Computed values

The (110) surface of SrMgLaIn (P4mm) (8.4 Å film) was studied in DFT-r2SCAN, where its surface energy per unit area equals 0.65 J m⁻². The (110) surface of ScPd2Ga (Fm-3m) (20.0 Å film) was studied in r²SCAN-L (remark: doubtful: it includes the strain energy of another functional's geometry), where its surface energy per unit area equals 1.16 J m⁻². a SeTeU(110) slab (Pnma) (slab thickness = 7.3 Å) was studied in DFT-PBEsol, where its surface energy per unit area equals 0.79 J m⁻². The (100) surface of HfZrAs2S2 (Imm2) (5.3 Å film) was studied in r²SCAN+SOC (remark: doubtful: it includes the strain energy of another functional's geometry), where its surface energy per unit area equals 1.24 J m⁻².